Computed values

HSE06 on r2SCAN geometries gives a Ga atom (bonded to 4 O at 1.80 to 1.91 Å) in non-crystalline Ga-Zn oxide of metal composition Ga:Zn = 2:1 (defect-free, melt-quenched sample 6) (remark: such values missed their lab check; a learned potential made the glass) a ⁷¹Ga NMR quadrupolar coupling parameter C_Q of 19.0 MHz.
r²SCAN predicts that a Ga atom (bonded to 4 O at 1.77 to 1.87 Å) in non-crystalline In-Ga oxide of metal composition In:Ga = 1:5 (defect-free, melt-quenched sample 6) (remark: such values missed their lab check; a learned potential made the glass) has a ⁷¹Ga NMR quadrupolar coupling parameter C_Q of -15.0 MHz and an asymmetry parameter η of the electric field gradient tensor of 0.57.
LAK on r2SCAN geometries predicts that a Ga atom (bonded to 4 O; 2.33 Å from the defect) at an O vacancy holding one H (charge +1; as H on metal; the missing O was bonded to 2 Ga and 1 Zn; nearest metals Ga at 1.7 Å, Zn at 2.0 Å, Ga at 2.5 Å, Ga at 2.8 Å and Ga at 3.2 Å) in non-crystalline Ga-Zn oxide of metal composition Ga:Zn = 5:1 (remark: such values missed their lab check; a learned potential made the glass) has a ⁷¹Ga NMR quadrupolar coupling parameter C_Q of 26.3 MHz.
LAK on r2SCAN geometries predicts that a Ga atom (bonded to 5 O; 3.03 Å from the defect) at interstitial H (charge -1; as a hydroxyl; nearest metals Ga at 2.4 Å, Ga at 2.6 Å, Ga at 3.0 Å, Ga at 3.4 Å and Ga at 3.4 Å) in non-crystalline Ga2O3 (remark: such values missed their lab check; a learned potential made the glass; metals trap two of the electrons; includes a lasting rearrangement of the glass) has a ⁷¹Ga NMR quadrupolar coupling parameter C_Q of -17.1 MHz.